With r²SCAN, we obtain for NiO₂ (nickel oxide) (C2/m) a calculated minimum direct energy gap of 0.59 eV.
With r2SCAN+U, we obtain for Cu₂HgO₂ (copper mercury oxide) (P4₁2₁2) a calculated minimum direct energy gap of 0.67 eV.
With r2SCAN0, we obtain for Y4Al2O9 (P21/c) a calculated minimum direct energy gap of 7.22 eV, a mass per unit volume of 4.57 g/cm^3 and a formation energy ΔE_cp relative to the most competing phases of 22 meV per atom. Measurements on it find a density of 4.497 g/cm³ (ceramic, 99.5% dense, spark plasma sintered at 1800 C, Archimedes).
Calculations on RbBeP (P63/mmc) with HSE06 yield a calculated minimum direct energy gap of 1.72 eV.